Calculated properties

| compound | space group | method | result |
|---|---|---|---|
| Mn3Pd20P6 | Fm-3m, No. 225 | DFT-r2SCAN | avg. Bader vol. (Mn) 12.9 Å^3; avg. Bader vol. (Pd) 16.1 Å^3; avg. Bader vol. (P) 11.8 Å^3 |
| Li2Cd(CO3)2 | R-3, No. 148 | r2SCAN+rVV10 | avg. Bader vol. (Li) 3.3 Å^3; avg. Bader vol. (Cd) 13.9 Å^3; avg. Bader vol. (C) 2.9 Å^3; avg. Bader vol. (O) 14.1 Å^3 |
| YCd2NpO6 | R3, No. 146 | r2SCAN+U | avg. Bader vol. (Y) 12.4 Å^3; avg. Bader vol. (Cd) 15.4 Å^3; avg. Bader vol. (Np) 15.0 Å^3; avg. Bader vol. (O) 14.1 Å^3 |
| Ti3CrPd12 | P4/mmm, No. 123 | DFT-r2SCAN | avg. Bader vol. (Ti) 9.5 Å^3; avg. Bader vol. (Cr) 11.2 Å^3; avg. Bader vol. (Pd) 16.4 Å^3 |
| Ba3CrO6 | Cmc21, No. 36 | DFT-r2SCAN | avg. Bader vol. (Ba) 27.3 Å^3; avg. Bader vol. (Cr) 7.5 Å^3; avg. Bader vol. (O) 18.7 Å^3 |
| SrCdB2O5 | C2/c, No. 15 | DFT-r2SCAN | avg. Bader vol. (Sr) 16.3 Å^3; avg. Bader vol. (Cd) 14.3 Å^3; avg. Bader vol. (B) 1.6 Å^3; avg. Bader vol. (O) 14.6 Å^3 |
| Y4AgAu2 | R-3m | DFT-r2SCAN | avg. Bader vol. (Y) 18.1 Å^3; avg. Bader vol. (Ag) 27.5 Å^3; avg. Bader vol. (Au) 40.1 Å^3 |
| Cu10Mn2Fe3Sn5S20 | I222, No. 23 | DFT-r2SCAN | avg. Bader vol. (Cu) 13.8 Å^3; avg. Bader vol. (Mn) 13.8 Å^3; avg. Bader vol. (Fe) 13.1 Å^3; avg. Bader vol. (Sn) 18.8 Å^3; avg. Bader vol. (S) 24.9 Å^3 |
| AgPbAsTe3 | P21/m, No. 11 | r2SCAN+rVV10 | avg. Bader vol. (Ag) 20.0 Å^3; avg. Bader vol. (Pb) 27.1 Å^3; avg. Bader vol. (As) 20.9 Å^3; avg. Bader vol. (Te) 34.7 Å^3 |
| TaRuTe4 | Pmn21 | r2SCAN+rVV10 | avg. Bader vol. (Ru) 16.8 Å^3; avg. Bader vol. (Ta) 14.8 Å^3; avg. Bader vol. (Te) 31.0 Å^3 |
| LiRaPo2 | P4/nmm, No. 129 | r2SCAN+rVV10 | avg. Bader vol. (Li) 4.2 Å^3; avg. Bader vol. (Ra) 33.9 Å^3; avg. Bader vol. (Po) 52.0 Å^3 |
| Mg3Ga8 | Immm, No. 71 | DFT-r2SCAN | avg. Bader vol. (Mg) 8.3 Å^3; avg. Bader vol. (Ga) 23.6 Å^3 |
| Mg8PtAu2 | C2/m, No. 12 | DFT-r2SCAN | avg. Bader vol. (Mg) 7.3 Å^3; avg. Bader vol. (Pt) 54.0 Å^3; avg. Bader vol. (Au) 49.3 Å^3 |
| PbGaCl3 | C2/m, No. 12 | r2SCAN+rVV10 | avg. Bader vol. (Pb) 23.4 Å^3; avg. Bader vol. (Ga) 26.2 Å^3; avg. Bader vol. (Cl) 30.4 Å^3 |
| VCu5Al2 | P4/mmm, No. 123 | DFT-r2SCAN | avg. Bader vol. (V) 10.8 Å^3; avg. Bader vol. (Cu) 14.8 Å^3; avg. Bader vol. (Al) 8.0 Å^3 |
| BaGe2F6 | C2/c, No. 15 | DFT-r2SCAN | avg. Bader vol. (Ba) 24.5 Å^3; avg. Bader vol. (Ge) 22.4 Å^3; avg. Bader vol. (F) 15.0 Å^3 |
| ZrAu3 | Pmmn, No. 59 | DFT-r2SCAN | avg. Bader vol. (Zr) 13.0 Å^3; avg. Bader vol. (Au) 20.0 Å^3 |
| NbO2 | P21/c, No. 14 | DFT-r2SCAN | avg. Bader vol. (O) 12.5 Å^3 |
| Ca2IrCu | P4/mmm, No. 123 | DFT-r2SCAN | avg. Bader vol. (Ca) 13.2 Å^3; avg. Bader vol. (Ir) 29.6 Å^3; avg. Bader vol. (Cu) 26.7 Å^3 |
| Al2VO5 | Cmcm, No. 63 | r2SCAN+U | avg. Bader vol. (Al) 3.2 Å^3; avg. Bader vol. (V) 7.1 Å^3; avg. Bader vol. (O) 13.3 Å^3 |
| PdAu2Al6 | Immm, No. 71 | DFT-r2SCAN | avg. Bader vol. (Pd) 35.2 Å^3; avg. Bader vol. (Au) 37.5 Å^3; avg. Bader vol. (Al) 8.3 Å^3 |
| Y2Pt3InSi4 | P-4m2, No. 115 | DFT-r2SCAN | avg. Bader vol. (Y) 15.3 Å^3; avg. Bader vol. (Pt) 25.3 Å^3; avg. Bader vol. (In) 17.7 Å^3; avg. Bader vol. (Si) 13.8 Å^3 |
| Cs3YBi2 | Ibam, No. 72 | r2SCAN+rVV10 | avg. Bader vol. (Cs) 45.4 Å^3; avg. Bader vol. (Y) 20.7 Å^3; avg. Bader vol. (Bi) 69.6 Å^3 |
| BiTiS3 | Pnma, No. 62 | r2SCAN+rVV10 | avg. Bader vol. (Bi) 22.5 Å^3; avg. Bader vol. (Ti) 9.7 Å^3; avg. Bader vol. (S) 24.8 Å^3 |
| TmCuSi | P63/mmc, No. 194 | DFT-r2SCAN | avg. Bader vol. (Tm) 15.1 Å^3; avg. Bader vol. (Cu) 16.4 Å^3; avg. Bader vol. (Si) 21.7 Å^3 |
| Ag2VSe4 | P-42m, No. 111 | r2SCAN+rVV10 | avg. Bader vol. (Ag) 22.9 Å^3; avg. Bader vol. (V) 10.3 Å^3; avg. Bader vol. (Se) 33.2 Å^3 |
| Nb2CoZn3 | P63/mmc, No. 194 | DFT-r2SCAN | avg. Bader vol. (Nb) 16.1 Å^3; avg. Bader vol. (Co) 13.9 Å^3; avg. Bader vol. (Zn) 13.3 Å^3 |
| ordered Ba0.5Ca0.5Mg3 | Amm2, No. 38 | DFT-r2SCAN | avg. Bader vol. (Ba) 32.1 Å^3; avg. Bader vol. (Ca) 18.4 Å^3; avg. Bader vol. (Mg) 31.6 Å^3 |
| BaPdPtAl | R3m, No. 160 | DFT-r2SCAN | avg. Bader vol. (Ba) 27.8 Å^3; avg. Bader vol. (Pd) 25.8 Å^3; avg. Bader vol. (Pt) 30.7 Å^3; avg. Bader vol. (Al) 10.0 Å^3 |
| Y2Ag3Zn | Pmm2, No. 25 | DFT-r2SCAN | avg. Bader vol. (Y) 16.7 Å^3; avg. Bader vol. (Ag) 24.9 Å^3; avg. Bader vol. (Zn) 20.7 Å^3 |
| LaRhCuZn | R3m | DFT-r2SCAN | avg. Bader vol. (La) 23.0 Å^3; avg. Bader vol. (Rh) 22.5 Å^3; avg. Bader vol. (Cu) 17.0 Å^3; avg. Bader vol. (Zn) 15.7 Å^3 |
| BaCoN3 | C2/m | DFT-r2SCAN | avg. Bader vol. (Ba) 27.6 Å^3; avg. Bader vol. (Co) 16.4 Å^3; avg. Bader vol. (N) 16.5 Å^3 |